We ran r2SCAN with spin–orbit coupling on p-type carriers in Zn2SnS4 (I-42m, tetragonal) and found that its thermopower at 600 K for a doping level of 1e+18 cm⁻³ is 724 μV/K, its thermopower at 600 K for a doping level of 1e+19 cm⁻³ is 526 μV/K, its thermopower at 600 K for a doping level of 1e+20 cm⁻³ is 331 μV/K and its thermopower at 600 K for a doping level of 1e+21 cm⁻³ is 154 μV/K.

We ran HSE06 with spin–orbit coupling on holes in CaAl2O4 (P21/c) (remark: The holes are so heavy that they may hop rather than move in bands, which the calculation assumes) and found that its thermopower at 600 K for a doping level of 1e+18 cm⁻³ is 837 μV/K, its thermopower at 600 K for a doping level of 1e+19 cm⁻³ is 638 μV/K, its thermopower at 600 K for a doping level of 1e+20 cm⁻³ is 440 μV/K and its thermopower at 600 K for a doping level of 1e+21 cm⁻³ is 244 μV/K.

We ran r2SCAN with spin–orbit coupling on conduction-band electrons in ZrS3 (P21/m, monoclinic) and found that its thermopower at 600 K for a doping level of 1e+18 cm⁻³ is -606 μV/K, its thermopower at 600 K for a doping level of 1e+19 cm⁻³ is -408 μV/K, its thermopower at 600 K for a doping level of 1e+20 cm⁻³ is -214 μV/K and its thermopower at 600 K for a doping level of 1e+21 cm⁻³ is -77 μV/K.

When holes in LiGaBr4 (P21/c) is calculated with HSE06 with spin–orbit coupling, the thermopower at 600 K for a doping level of 1e+18 cm⁻³ is 712 μV/K, the thermopower at 600 K for a doping level of 1e+19 cm⁻³ is 514 μV/K, the thermopower at 600 K for a doping level of 1e+20 cm⁻³ is 318 μV/K and the thermopower at 600 K for a doping level of 1e+21 cm⁻³ is 135 μV/K.

We ran HSE06 with spin–orbit coupling on conduction-band electrons in MoSeS (P-3m1, trigonal) and found that its thermopower at 600 K for a doping level of 1e+18 cm⁻³ is -703 μV/K, its thermopower at 600 K for a doping level of 1e+19 cm⁻³ is -505 μV/K, its thermopower at 600 K for a doping level of 1e+20 cm⁻³ is -310 μV/K and its thermopower at 600 K for a doping level of 1e+21 cm⁻³ is -138 μV/K.

We ran r2SCAN with spin–orbit coupling on conduction-band electrons in LaAgOTe (P4/nmm, tetragonal) and found that its thermopower at 600 K for a doping level of 1e+18 cm⁻³ is -746 μV/K, its thermopower at 600 K for a doping level of 1e+19 cm⁻³ is -548 μV/K, its thermopower at 600 K for a doping level of 1e+20 cm⁻³ is -351 μV/K and its thermopower at 600 K for a doping level of 1e+21 cm⁻³ is -164 μV/K.

When conduction-band electrons in ordered Ge0.125Si0.875 (P-43m, cubic) is calculated with r2SCAN with spin–orbit coupling (remark: The undoped crystal's own electrons and holes change the coefficient by 10 μV/K or more up to 10¹⁸ per cm³ at 600 K and up to 10¹⁹ at 900 K, and the second set's often at heavier doping and lower temperature too. Those values, of which some even have their sign reversed, hang on the gap, and on giving electrons and holes the same relaxation time. r2SCAN usually makes a gap too narrow. HSE06 gives these bands a gap of 0.94 eV), the thermopower at 600 K for a doping level of 1e+18 cm⁻³ is -472 μV/K, the thermopower at 600 K for a doping level of 1e+19 cm⁻³ is -326 μV/K, the thermopower at 600 K for a doping level of 1e+20 cm⁻³ is -177 μV/K and the thermopower at 600 K for a doping level of 1e+21 cm⁻³ is -84 μV/K.

When holes in La3ReO8 (Cmcm) is calculated with r2SCAN with spin–orbit coupling, the thermopower at 600 K for a doping level of 1e+18 cm⁻³ is 806 μV/K, the thermopower at 600 K for a doping level of 1e+19 cm⁻³ is 608 μV/K, the thermopower at 600 K for a doping level of 1e+20 cm⁻³ is 410 μV/K and the thermopower at 600 K for a doping level of 1e+21 cm⁻³ is 212 μV/K.

We ran r2SCAN with spin–orbit coupling on electrons in glaserite-type K3Na(SeO4)2 (P-3m1) and found that its thermopower at 600 K for a doping level of 1e+18 cm⁻³ is -510 μV/K, its thermopower at 600 K for a doping level of 1e+19 cm⁻³ is -314 μV/K and its thermopower at 600 K for a doping level of 1e+20 cm⁻³ is -137 μV/K.

We ran HSE06 with spin–orbit coupling on holes in GeOSe (P21/c) and found that its thermopower at 600 K for a doping level of 1e+18 cm⁻³ is 726 μV/K, its thermopower at 600 K for a doping level of 1e+19 cm⁻³ is 528 μV/K, its thermopower at 600 K for a doping level of 1e+20 cm⁻³ is 331 μV/K and its thermopower at 600 K for a doping level of 1e+21 cm⁻³ is 142 μV/K.

When p-type carriers in ordered MgSn0.5Si0.5P2 (I-4, tetragonal) is calculated with HSE06 with spin–orbit coupling, the thermopower at 600 K for a doping level of 1e+18 cm⁻³ is 703 μV/K, the thermopower at 600 K for a doping level of 1e+19 cm⁻³ is 505 μV/K, the thermopower at 600 K for a doping level of 1e+20 cm⁻³ is 312 μV/K and the thermopower at 600 K for a doping level of 1e+21 cm⁻³ is 145 μV/K.

When p-type carriers in ordered CuGa0.5Al0.5O2 (P-3m1, trigonal) is calculated with HSE06 with spin–orbit coupling, the thermopower at 600 K for a doping level of 1e+18 cm⁻³ is 874 μV/K, the thermopower at 600 K for a doping level of 1e+19 cm⁻³ is 675 μV/K, the thermopower at 600 K for a doping level of 1e+20 cm⁻³ is 477 μV/K and the thermopower at 600 K for a doping level of 1e+21 cm⁻³ is 275 μV/K.

When p-type carriers in Li2W2O7 (P-1, triclinic) is calculated with r2SCAN with spin–orbit coupling (remark: The holes are so heavy that they may hop rather than move in bands, which the calculation assumes), the thermopower at 600 K for a doping level of 1e+18 cm⁻³ is 807 μV/K, the thermopower at 600 K for a doping level of 1e+19 cm⁻³ is 608 μV/K, the thermopower at 600 K for a doping level of 1e+20 cm⁻³ is 410 μV/K and the thermopower at 600 K for a doping level of 1e+21 cm⁻³ is 212 μV/K.

When holes in TaRhSi (Pnma) is calculated with HSE06 with spin–orbit coupling, the thermopower at 600 K for a doping level of 1e+18 cm⁻³ is 7 μV/K, the thermopower at 600 K for a doping level of 1e+19 cm⁻³ is 7 μV/K, the thermopower at 600 K for a doping level of 1e+20 cm⁻³ is 8 μV/K and the thermopower at 600 K for a doping level of 1e+21 cm⁻³ is 12 μV/K.

We ran r2SCAN with spin–orbit coupling on p-type carriers in C3H9Li2NO7S (P-1, triclinic) (remark: The holes are so heavy that they may hop rather than move in bands, which the calculation assumes) and found that its thermopower at 600 K for a doping level of 1e+18 cm⁻³ is 834 μV/K, its thermopower at 600 K for a doping level of 1e+19 cm⁻³ is 636 μV/K, its thermopower at 600 K for a doping level of 1e+20 cm⁻³ is 438 μV/K and its thermopower at 600 K for a doping level of 1e+21 cm⁻³ is 240 μV/K.

We ran HSE06 with spin–orbit coupling on conduction-band electrons in Ba2CaIn2As4 (C2/m, monoclinic) and found that its thermopower at 600 K for a doping level of 1e+18 cm⁻³ is -492 μV/K, its thermopower at 600 K for a doping level of 1e+19 cm⁻³ is -302 μV/K, its thermopower at 600 K for a doping level of 1e+20 cm⁻³ is -152 μV/K and its thermopower at 600 K for a doping level of 1e+21 cm⁻³ is -32 μV/K.